DFT results

r2SCAN run on WRh3 (P63/mmc), (10-11) surface, 9.6 Å film finished: mean distance to the nearest neighbour = 2.569 Å, distance between the film's outermost nuclei = 8.862 Å, shortest distance between two atoms = 2.442 Å
r2SCAN run on Nb4InB2P (P-6m2), (11-20) surface, 6.5 Å film finished: mean distance to the nearest neighbour = 2.322 Å, distance between the film's outermost nuclei = 5.346 Å, shortest distance between two atoms = 2.162 Å
HSE06+D3 run on ZrSSe (Pmn2₁, no. 31), free-standing 2D crystal, N = 3 layers finished: mean distance to the nearest neighbour = 2.592 Å, height between the outermost atoms = 15.80 Å, mean spacing of the layers = 6.305 Å
r2SCAN run on Ta₂Fe₃Ga(101̄0) surface (P6₃/mmc, no. 194), 4.2 Å thick film finished: mean distance to the nearest neighbour = 2.453 Å, distance between the film's outermost nuclei = 3.394 Å, shortest distance between two atoms = 2.262 Å
r2SCAN run on SnTe5 (P2/m), (100) surface, 11.0 Å film finished: mean distance to the nearest neighbour = 2.967 Å, distance between the film's outermost nuclei = 9.042 Å, shortest distance between two atoms = 2.864 Å
r2SCAN run on CaLaPd₂As₂(112̄0) surface (P3̄m1, no. 164), 6.4 Å thick film finished: mean distance to the nearest neighbour = 2.656 Å, distance between the film's outermost nuclei = 4.567 Å, shortest distance between two atoms = 2.453 Å
r2SCAN run on Ba₂InPbP(010) surface (P2₁/m, no. 11), 9.5 Å thick film finished: mean distance to the nearest neighbour = 2.835 Å, distance between the film's outermost nuclei = 7.641 Å, shortest distance between two atoms = 2.476 Å
r2SCAN+D3(BJ) run on RuS (P4/nmm), sheet, 4 layers finished: mean distance to the nearest neighbour = 2.287 Å, height between the outermost atoms = 16.90 Å, mean spacing of the layers = 4.812 Å
r2SCAN run on MgLa₃Pt₂AuIn₂(010) surface (Amm2, no. 38), 13.2 Å thick film finished: mean distance to the nearest neighbour = 2.886 Å, distance between the film's outermost nuclei = 11.95 Å, shortest distance between two atoms = 2.720 Å
r2SCAN run on Nb₂Te₃(010) surface (P2₁/m, no. 11), 8.9 Å thick film finished: mean distance to the nearest neighbour = 2.712 Å, distance between the film's outermost nuclei = 8.520 Å, shortest distance between two atoms = 2.639 Å
HSE06 run on BeZn₃S₂Se₂(112̄0) surface (R3m, no. 160), 3.8 Å thick film finished: mean distance to the nearest neighbour = 2.212 Å, distance between the film's outermost nuclei = 2.583 Å, shortest distance between two atoms = 2.013 Å
r2SCAN run on Mg₂LaAs₂(112̄0) surface (P3̄m1, no. 164), 10.9 Å thick film finished: mean distance to the nearest neighbour = 2.723 Å, distance between the film's outermost nuclei = 8.867 Å, shortest distance between two atoms = 2.618 Å
r2SCAN run on InAl₄PSb₄(100) surface (I4̄, no. 82), 19.2 Å thick film finished: mean distance to the nearest neighbour = 2.569 Å, distance between the film's outermost nuclei = 18.56 Å, shortest distance between two atoms = 2.395 Å
PBEsol run on U₃O₈(100) surface (Cmmm, no. 65), 3.5 Å thick film finished: mean distance to the nearest neighbour = 2.084 Å, distance between the film's outermost nuclei = 2.427 Å, shortest distance between two atoms = 2.062 Å
r2SCAN run on InAl₃BAs₅(112̄0) surface (R3m, no. 160), 7.9 Å thick film finished: mean distance to the nearest neighbour = 2.340 Å, distance between the film's outermost nuclei = 7.185 Å, shortest distance between two atoms = 2.033 Å
r2SCAN run on HfZrNb₂N₄(112̄0) surface (P3m1, no. 156), 4.6 Å thick film finished: mean distance to the nearest neighbour = 2.053 Å, distance between the film's outermost nuclei = 3.040 Å, shortest distance between two atoms = 1.970 Å
PBEsol run on BaPdZnSb2 (P4/nmm), (110) surface, 9.5 Å film finished: mean distance to the nearest neighbour = 2.818 Å, distance between the film's outermost nuclei = 7.349 Å, shortest distance between two atoms = 2.594 Å
PBEsol run on AgF₂, (010)-oriented film, roughly 11 Å in thickness, outermost F sites occupied by Br finished: mean distance to the nearest neighbour = 2.183 Å, height between the outermost atoms = 11.64 Å, distance from a replaced site to the nearest atom of the rest of the film = 2.495 Å
PBEsol run on MnCo3Ga4 (P4/mmm), (110) surface, 9.9 Å film finished: mean distance to the nearest neighbour = 2.434 Å, distance between the film's outermost nuclei = 8.369 Å, shortest distance between two atoms = 2.364 Å
r2SCAN run on Pd₂B(110) surface (Pnnm, no. 58), 13.8 Å thick film finished: mean distance to the nearest neighbour = 2.093 Å, distance between the film's outermost nuclei = 12.94 Å, shortest distance between two atoms = 2.045 Å
PBEsol run on NpAsTe(100) surface (P4/nmm, no. 129), 10.1 Å thick film finished: mean distance to the nearest neighbour = 2.908 Å, distance between the film's outermost nuclei = 8.520 Å, shortest distance between two atoms = 2.722 Å
r2SCAN run on Ta3Ni2 (I4/mmm), (110) surface, 4.5 Å film finished: mean distance to the nearest neighbour = 2.473 Å, distance between the film's outermost nuclei = 2.195 Å, shortest distance between two atoms = 2.400 Å
r2SCAN run on Sc₂SbTe(110) surface (P4/mmm, no. 123), 5.8 Å thick film finished: mean distance to the nearest neighbour = 2.893 Å, distance between the film's outermost nuclei = 3.461 Å, shortest distance between two atoms = 2.882 Å
r2SCAN run on BiF3 (Cmcm), (001) surface, 10.9 Å film finished: mean distance to the nearest neighbour = 2.270 Å, distance between the film's outermost nuclei = 9.710 Å, shortest distance between two atoms = 2.135 Å